Calculated properties

Task: estimate the rev-vdW-DF2 result for *MoOBr3 → *MoBr3 + *O on t-MoSi2(112) (tetragonal phase, Si-terminated) (remark: the saddle has no imaginary mode on a rigid slab; the saddle is mainly another motion than the bond's breaking; further bonds break past the saddle).
Answer: molybdenum-oxygen distance in the activated complex (bond being broken) 2.96 angstrom, net atomic Bader charges summed over the adsorbate in the transition state -2.63 e and zero-point energy contribution to the forward activation barrier 0.00 eV

Q: What does r2SCAN + T-matrix and Boltzmann transport give for Al on Ga's site in ZnInGaO4 in R3m (ordered model, neutral, 1e20 defects/cm³) (remark: this method missed its lab check; the real, disordered material conducts heat much less well)?
A: The ⟨τph-def⁻¹⟩ at 0.5 THz (IFC perturbation only) is 0.00072 ns⁻¹, the ⟨τph-def⁻¹⟩ at 1 THz (IFC perturbation only) is 0.011 ns⁻¹, the ⟨τph-def⁻¹⟩ at 1.5 THz (IFC perturbation only) is 0.056 ns⁻¹, the ⟨τph-def⁻¹⟩ at 2 THz (IFC perturbation only) is 0.23 ns⁻¹, the ⟨τph-def⁻¹⟩ at 3 THz (IFC perturbation only) is 5.0 ns⁻¹ and the ⟨τph-def⁻¹⟩ at 4 THz (IFC perturbation only) is 1.4 ns⁻¹.

Task: estimate the HSE06 result for Gd on Li's site in ferroelectric LiTaO3 in R3c.
Answer: nearest-neighbour Gd–O distance, charge state +2 2.19 angstrom and Δr(Gd) from the lattice site, q = +2 0.42 angstrom

Task: estimate the PBEsol on HSE06 geometries result for interstitial H (charge +1; 5.4 Å into the Al0.25Ga0.75N from the interface at the Ga face (0001) of GaN; nearest its centre are H at 0.0 Å, N at 1.0 Å and Ga at 1.9 Å) in a stack of commensurately strained Al0.25Ga0.75N on (0001) GaN (remark: atoms' shifts narrowly missed their lab check; one small model of the interface; the alloy is an ordered stand-in).
Answer: initial-state N 1s binding energy shift due to the defect, for a single atom 3.2 Å from the defect centre 0.31 eV, defect-induced initial-state N 1s binding-energy shift averaged over 5 atoms 3.3 Å from the defect center 0.31 eV and defect-induced initial-state Ga 2p binding-energy shift averaged over 2 atoms 3.4 Å from the defect center 0.34 eV

Task: estimate the r2SCAN-D4//ωB97X-D3(BJ) result for the gas-phase dissociation CHF2CH2 → CHF2 + CH2 (parent molecule: 2,2-difluoroethyl radical) (remark: not checked against measurements).
Answer: BDE at 0 K 4.16 eV

Task: estimate the r2SCAN+rVV10 result for one HF molecule in amorphous SiO2 (low density) (at one cell's lowest site, centred 2.7 Å from the nearest atom of the undisturbed glass, closest contact H to O 1.76 Å) (remark: not checked against measurements; the glass is a bond-switching model).
Answer: binding energy of the dissolved species in the host (free gas as zero, negative if bound) -0.48 eV and zero-point energy correction to the solution energy 0.07 eV

Task: estimate the LDA result for wurtzite-type AlN containing O at 6.25% of anion sites and charge-balancing cation vacancies at 2.08% of cation sites ((0001) film at -3% biaxial strain, Al47N45O3 cell) (remark: not checked against measurements).
Answer: a 2.997 angstrom and unit-cell edge c 5.019 angstrom

Task: estimate the PBEsol result for interstitial P in NiSi in Pnma (remark: not checked against measurements; a host atom left its site as it relaxed).
Answer: relative formation energy of P (most stable site = 0) under extreme Ni-rich conditions, at which a native defect forms at no energy cost 5.04 eV, relative formation energy of P (most stable site = 0) under extreme Si-rich conditions, at which a native defect forms at no energy cost 2.97 eV and ΔEf relative to the most stable P site (midpoint chemical potentials) 4.00 eV